Simulation summary

According to harmonic transition-state theory on RPBE//rev-vdW-DF2, the reaction H2* → 2 H* on Ru(0001) precovered with 1.3 cymene per nm² (1.59 nm² cell, cymene: p-cymene) (remark: any barrier to entering the layer is left out) has a log10 of the reactive uptake coefficient at 300 °C, excluding site blocking by the layer of -0.3.
At the harmonic transition-state theory on RPBE//rev-vdW-DF2 level, the reaction SiH2I2* → SiHI2* + H* on Si-terminated TaSi2(10-12) precovered with 7.9 CH3O per nm² (1.53 nm² cell) (remark: the layer has a lower arrangement that the search missed; the surface itself rearranges; counts from the reactant's rearranged layer; the top may be too high, as its layer is in a higher form than the reactant's; the search may have missed a lower arrangement of the layer; may include a further rebuilding of the surface) shows a log10 of the reactive uptake coefficient at 300 °C, excluding site blocking by the layer of -30.0.
At the harmonic transition-state theory on r²SCAN+rVV10//rev-vdW-DF2 level, the loss of one H atom from adsorbed CH3OH to the Rh(211) surface, leaving CH3O* and H*, at a chlorine precoverage of 5.6 atoms per nm² (surface cell area 1.07 nm²) (remark: the same calculation in rev-vdW-DF2 missed its lab check on clean surfaces' barriers; any barrier to entering the layer is left out; the slab's lower magnetic state isn't used) shows a log10 of the reactive uptake coefficient at 300 °C, excluding site blocking by the layer of -3.1.
According to harmonic transition-state theory on r²SCAN+rVV10//rev-vdW-DF2, Si3H8* dissociation to SiH3SiHSiH3* + H* over Si-precovered, Si-terminated tetragonal WSi2(112) (14.5 adatoms/nm²) (surface cell area 1.24 nm²) (remark: the same calculation in rev-vdW-DF2 missed its lab check on clean surfaces' barriers; the surface itself rearranges; the layer rearranges into a lower form than its reference; the search may have missed a lower arrangement of the layer) has a log10 of the probability of reaction per surface impingement from the gas at 300 °C of -0.8.
At the harmonic transition-state theory on optB88-vdW//rev-vdW-DF2 level, the reaction Si2H6* → SiH3SiH2* + H* on Si-terminated PtSi(011) (axes b < a < c) precovered with 3.8 CH3 per nm² (surface cell area 1.58 nm²) (remark: the same calculation in rev-vdW-DF2 missed its lab check on clean surfaces' barriers; any barrier to entering the layer is left out) shows a log10 of the reactive uptake coefficient at 300 °C, excluding site blocking by the layer of -1.3.
At the harmonic transition-state theory on RPBE//rev-vdW-DF2 level, the reaction NiCp(NO)* → Ni(NO)* + (Cp)* on Ni-terminated δ-Ni2Si(100) (axes b < a < c) precovered with 5.7 CH3 per nm² (1.05 nm² cell) (remark: the layer rearranges into a higher form than its reference, and a lower one may exist; may be too fast, as any rise to the separated fragments isn't counted) shows a log10 of the reactive uptake coefficient at 300 °C, excluding site blocking by the layer of -21.1.
According to harmonic transition-state theory on RPBE//rev-vdW-DF2, SiH4* → SiH3* + H* on I-precovered, Si-terminated tetragonal MoSi2(112) (6.5 I/nm²) (surface cell area 1.24 nm²) (remark: the layer has a lower arrangement that the search missed; the surface itself rearranges) has a log10 of the reactive uptake coefficient at 300 °C, excluding site blocking by the layer of -21.1.
At the harmonic transition-state theory on RPBE//rev-vdW-DF2 level, the splitting of surface-bound Ti(CH3)Cl3 into adsorbed Ti(CH2)Cl3 and one hydrogen adatom on the silicon-terminated (111) face of C54-structure TiSi2 precovered with 8.8 extra silicon atoms per square nanometer (surface cell area 1.36 nm²) (remark: only an estimate, as no saddle converged; may be too fast, as any rise to the separated fragments isn't counted) shows a log10 of the probability of reaction per surface impingement from the gas at 300 °C of -17.5.
According to harmonic transition-state theory on RPBE//rev-vdW-DF2, the reaction AlH3(N(CH3)3)* → AlH2(N(CH3)3)* + H* on Al-terminated Al3Ta(110) precovered with 3.6 N(CH3)2 per nm² (surface cell area 1.4 nm²) (remark: the layer rearranges into a higher form than its reference, and a lower one may exist; any barrier to entering the layer is left out; only an estimate, as no saddle converged; may be too fast, as any rise to the separated fragments isn't counted) has a log10 of the reactive uptake coefficient at 300 °C, excluding site blocking by the layer of -14.5.
At the harmonic transition-state theory on r²SCAN+rVV10//rev-vdW-DF2 level, dissociation of adsorbed Si2H6 into 2 adsorbed SiH3 on the Si-terminated CoSi2(111) surface precovered with 9.9 Cl per nm² (surface cell area 1.12 nm²) (remark: the same calculation in rev-vdW-DF2 missed its lab check on clean surfaces' barriers; the layer has a lower arrangement that the search missed; the surface itself rearranges; the layer rearranges into a higher form than its reference, and a lower one may exist; may include a further rebuilding of the surface; no saddle, and the path may rise further) shows a log10 of the reactive uptake coefficient at 300 °C, excluding site blocking by the layer of -38.0.
According to harmonic transition-state theory on r²SCAN+rVV10//rev-vdW-DF2, the reaction HCOOH* → HCOO* + H* on Mo(321) precovered with 10.8 F per nm² (1.11 nm² cell) (remark: the same calculation in rev-vdW-DF2 missed its lab check on clean surfaces' barriers; any barrier to entering the layer is left out) has a log10 of the reactive uptake coefficient at 300 °C, excluding site blocking by the layer of -2.1.
At the harmonic transition-state theory on RPBE//rev-vdW-DF2 level, the reaction NiCp(NO)* → Ni(Cp)* + NO* on Si-terminated NiSi2(111) precovered with 5.2 I per nm² (surface cell area 1.15 nm²) (remark: may be too fast, as any rise to the separated fragments isn't counted) shows a log10 of the reactive uptake coefficient at 300 °C, excluding site blocking by the layer of -20.5.
According to harmonic transition-state theory on rev-vdW-DF2, the dissociation step *IrH(PF3)4 → *IrH(PF3)3 + *PF3 on O/Ir(111) with 5.0 O atoms per nm² already on the surface (surface cell area 1.61 nm²) (remark: this method missed its lab check on clean surfaces' barriers; any barrier to entering the layer is left out; the saddle is mainly another motion than the bond's breaking; may be too fast, as any rise to the separated fragments isn't counted) has a log10 of the reactive uptake coefficient at 300 °C, excluding site blocking by the layer of -8.7.
According to harmonic transition-state theory on rev-vdW-DF2, Ti(CH3)Cl3* → TiCl3* + CH3* on Al3Ti(110) with Al termination and a CH3 precoverage of 7.1 per nm² (surface cell area 1.4 nm²) (remark: this method missed its lab check on clean surfaces' barriers; the layer has a lower arrangement that the search missed; the saddle has no imaginary mode on a rigid slab; the program warned about an electronic state; the search may have missed a lower arrangement of the layer; the layer is metastable; a lower path may have been missed; may be too fast, as any rise to the separated fragments isn't counted) has a log10 of the reactive uptake coefficient at 300 °C, excluding site blocking by the layer of -13.5.
At the harmonic transition-state theory on r²SCAN+rVV10//rev-vdW-DF2 level, the reaction Al(CH3)2Cl* → Al(CH3)Cl* + CH3* on Al-terminated γ-TiAl(110) precovered with 17.5 F per nm² (surface cell area 1.37 nm²) (remark: the same calculation in rev-vdW-DF2 missed its lab check on clean surfaces' barriers; the layer has a lower arrangement that the search missed; the barrier may be too high, as the path starts above the reactants' lowest state; the surface itself rearranges; the search may have missed a lower arrangement of the layer; may include a further rebuilding of the surface; any barrier to entering the layer is left out; DFT didn't follow the whole path; the slab's lower magnetic state isn't used; may be too fast, as any rise to the separated fragments isn't counted) shows a log10 of the reactive uptake coefficient at 300 °C, excluding site blocking by the layer of -2.8.
According to harmonic transition-state theory on RPBE//rev-vdW-DF2, the reaction Rh(CH2CHCH2)(CO)2* → Rh(CH2CHCH2)(CO)* + CO* on Si-terminated MnP-type RhSi(011) (axes b < a < c) precovered with 7.6 I per nm² (1.58 nm² cell) (remark: may be too fast, as any rise to the separated fragments isn't counted) has a log10 of the reactive uptake coefficient at 300 °C, excluding site blocking by the layer of -17.3.
At the harmonic transition-state theory on r²SCAN+rVV10//rev-vdW-DF2 level, the reaction RhCl(CO)2* → RhCl(CO)* + CO* on Al/Rh-terminated RhAl(110) precovered with 5.9 Cl per nm² (1.01 nm² cell) (remark: the same calculation in rev-vdW-DF2 missed its lab check on clean surfaces' barriers; may be too fast, as any rise to the separated fragments isn't counted) shows a log10 of the reactive uptake coefficient at 300 °C, excluding site blocking by the layer of 0.0.
According to harmonic transition-state theory on RPBE//rev-vdW-DF2, the surface reaction SiH3CH3* → SiH2CH3* + H* on the (111) face of NiSi with mixed Ni–Si termination and 1.9 preadsorbed OCH(CH3)CH2N(CH3)2 per nm² (1.54 nm² cell, dmap: 1-dimethylamino-2-propoxide) (remark: the layer has a lower arrangement that the search missed; the saddle has no imaginary mode on a rigid slab; the barrier may be too low, as DFT didn't follow the whole path; any barrier to entering the layer is left out) has a log10 of the reactive uptake coefficient at 300 °C, excluding site blocking by the layer of -8.6.
At the harmonic transition-state theory on RPBE//rev-vdW-DF2 level, the reaction MoO2Br2* → MoO2Br* + Br* on Si-terminated Mo3Si(110) precovered with 7.4 Br per nm² (1.35 nm² cell) (remark: only an estimate, as no saddle converged; may be too fast, as any rise to the separated fragments isn't counted) shows a log10 of the reactive uptake coefficient at 300 °C, excluding site blocking by the layer of -41.1.
According to harmonic transition-state theory on RPBE//rev-vdW-DF2, the reaction Cu(Me-amd)* → Cu* + Me-amd* on Al-terminated θ-CuAl2(001) precovered with 2.2 Me-amd per nm² (1.83 nm² cell, Me-amd: N,N'-dimethylacetamidinate) (remark: the layer has a lower arrangement that the search missed; the saddle has no imaginary mode on a rigid slab; the surface itself rearranges; any barrier to entering the layer is left out; may be too fast, as any rise to the separated fragments isn't counted) has a log10 of the reactive uptake coefficient at 300 °C, excluding site blocking by the layer of 0.0.
At the harmonic transition-state theory on rev-vdW-DF2 level, the reaction Sc(Me-amd)Cp2* → ScCp2* + Me-amd* on Al/Sc-terminated Al3Sc(111) precovered with 10.3 Sc per nm² (2.03 nm² cell, Me-amd: N,N'-dimethylacetamidinate) (remark: this method missed its lab check on clean surfaces' barriers; the barrier may be far too high, as the path may not begin at the reactant's lowest pose; may be too fast, as any rise to the separated fragments isn't counted) shows a log10 of the probability of reaction per surface impingement from the gas at 300 °C of 0.0.
According to harmonic transition-state theory on rev-vdW-DF2, the formation of SiH3SiH2* and H* from Si2H6* on the Co/Si-terminated CoSi(100) slab with Cl preadsorbed at an areal density of 8.5 nm⁻² (surface cell area 1.17 nm²) (remark: this method missed its lab check on clean surfaces' barriers; the layer rearranges into a higher form than its reference, and a lower one may exist) has a log10 of the reactive uptake coefficient at 300 °C, excluding site blocking by the layer of -11.1.